First-principles data

When a Ga atom (neighbours O at 1.87, 1.87 and 1.90 Å; H at 1.58 Å; nearest metal Ga at 2.81 Å; 1.58 Å from the defect) at an O vacancy holding one H (charge -1; as H on metal; the missing O was bonded to 1 Ga and 2 Zn; nearest metals Ga at 1.8 Å, Zn at 2.3 Å, Zn at 2.7 Å, In at 3.1 Å and Ga at 3.8 Å) in amorphous InGaZnO4 of low density (4.75 g/cm³) is calculated with HSE06 on r2SCAN geometries (remark: such values missed their lab check; a learned potential made the glass; metals trap two of the electrons, and in HSE06 such forms are almost never as stable as charge +1), the quadrupole coupling C_Q of ⁷¹Ga is 25.7 MHz and the field-gradient asymmetry η is 0.50.